Calculated properties

## CuNiSr2 (R3m), in the Sr2AuCu lattice
PBEsol results
room-temperature resistivity: 16.6 μΩ cm

## Si6TaTiV (Fmm2)
PBEsol results
room-temperature resistivity: 22.2 μΩ cm